Calculated properties

PBEsol gives Na₂O₄PTl in #121 (remark: doubtful) a hole effective mass (harmonic mean over directions) of 0.862 m0.
LDA predicts that the (11-20) surface of CaYSeS in R3m (7.9 Å film) has a workfunction of 2.92 eV.
v2-sregTM predicts that a neutral Sr vacancy (8-fold site) in Sr4HfO6 in R-3c (44-atom cell) has a net magnetic moment of the simulation cell (spin only) of 1.999 μ_B and a largest local magnetic moment (spin contribution) of 0.368 μ_B.
PBEsol predicts that Li substituting for Ir in Cr3Ir in Pm-3n (1 in 8) has a density of electronic states g(E) within roughly 0.4 eV on either side of the Fermi level of 1.230 states/eV per atom.